α-cristobalite SiO2(101) with 4.9 single silanols per nm², band of the Si-O stretch of OH bonded to Si (mixed with the motion of the slab's own bonds; 5 modes per cell) at the reacting site after the step O-SiMe3* + Si2Cl6 → O-Si(SiCl3)Cl2* + SiMe3Cl (earlier: SiMe3(NMe2) binds at O-H and loses NMe2 as HNMe2; SiCl3 = trichlorosilyl), 1.6 nm² cell by rev-vdW-DF2 (remark: not checked against measurements; the product may have lower forms) -> infrared intensity (per cell, field normal to the surface) 97 km/mol